Crystal, System, Functional, Remark, Result
amorphous SiO2 with 4.1 OH per nm², "etch step (*O)2SiF2 + HCl(g) → (*O)SiClF2 + *OH (HCl breaking the Si-O back bond), at a site where one Si atom starts bonded to F at 1.58, F at 1.58, O at 1.59, O at 1.61 Å, 1.45 nm² cell", HSE06-D3(BJ)//r²SCAN+rVV10, "r2SCAN+rVV10 missed its lab check on barriers; one patch of a glass that a learned potential made; one site of one small amorphous model; the reference surface relaxed to a lower form; the surface is metastable, as it has a lower form", activation barrier (from the adsorbed state) 1.35 eV; transition-state energy (relative to the separated reactants) 0.99 eV; reverse barrier 0.77 eV
Si(001)-(2×1):Cl at an in-plane strain of −3.0%, "reaction H(g) + Cl* → HCl(g) (abstraction by a radical) at a surface Si atom, periodic surface cell, 2.22 nm²", HSE06-D3(BJ)//r²SCAN+rVV10 with a ωB97M-V cluster correction, r2SCAN+rVV10 missed its lab check on barriers, "activation barrier (from the adsorbed state) 0.53 eV; transition-state energy (relative to the separated reactants) 0.54 eV; reverse barrier (from the adsorbed products) 1.05 eV; overall barrier (largest rise from any state to a later one, desorption included) 0.54 eV"
β-Si3N4(0001) surface with 6.0 NH2/nm² and 6.0 NH/nm², "reaction N-H* + AlMe2Cl → N-AlMeCl* + CH4 (first ligand exchange), periodic surface cell, 1.50 nm²", ωB97M-V//r²SCAN+rVV10 with a CCSD(T) cluster correction, r2SCAN+rVV10 missed its lab check on barriers, activation barrier (from the adsorbed state) 1.57 eV; transition-state energy (relative to the separated reactants) -0.21 eV; reverse barrier (from the adsorbed products) 1.38 eV
amorphous Al2O3 with 7.2 OH per nm², "reaction O-H* + SnCl4 → O-SnCl3* + HCl, 1.11 nm² cell", optB88-vdW//r²SCAN+rVV10, r2SCAN+rVV10 missed its lab check on barriers; one patch of a glass that a learned potential made; other bonds change too; the products lie above the transition state; the slab has a lower form, activation barrier (from the adsorbed state) 0.61 eV; transition-state energy (relative to the separated reactants) -0.88 eV